Calculations on an In atom (with a share of the trapped electrons; neighbours O at 2.08, 2.09 and 2.17 Å; nearest metal Zn at 2.86 Å; 1.47 Å from the defect) at an O vacancy (charge 0; the missing O was bonded to 1 In, 1 Ga and 2 Zn; nearest metals In at 1.5 Å, Ga at 1.8 Å, Zn at 1.8 Å, Zn at 2.8 Å and Ga at 3.7 Å) in In-Ga-Zn oxide (amorphous, 2:1:1 metal atomic ratio) with r2SCAN ΔSCF (remark: not checked against measurements; a learned potential made the glass) yield an indium 3d core-level binding energy minus its mean value in the film without defects of -0.31 eV.